r2SCAN gives monoclinic Sc3Zn4Al2 (0 0 1) (C2/m) (21.8 Å thick) a calculated band gap of 0.00 eV.